First-principles data

With rVV10, we obtain for XeC2O4F2 in C2/m, no. 12 (-3% biaxial strain in the (100) plane) an a of 6.484 angstrom, a lattice constant b of 9.736 angstrom, a c lattice constant of 4.670 angstrom, a density ρ of 2.904 g cm⁻³, an average distance from each atom to its closest neighbor of 1.467 angstrom and a shortest center-to-vertex distance in the Xe coordination polyhedron of 2.057 angstrom.